Calculated properties

r²SCAN run on IrCoLa4 in Cmmm finished: CIE L* = 79, colour parameter a* = 2, CIELAB yellow-blue coordinate b* = 9, metric chroma C*ab = 10
r²SCAN run on CuPrGe2 in Cmcm finished: reflectance at 450 nm = 52 %, reflectance at 550 nm = 57 %, reflectance at 633 nm = 59 %, reflectance at 650 nm = 60 %